| crystal | space group | theory | remark | total energy with respect to the Pna21-ordered phase [meV atom⁻¹] |
|---|---|---|---|---|
| CsAlSiO₄ | P1 | RPBE | doubtful: it includes the strain energy of another functional's geometry | 58.17 |
| zinc germanium dinitride (ZnGeN₂) | Pmn2₁ | AM05 | - | 146.1 |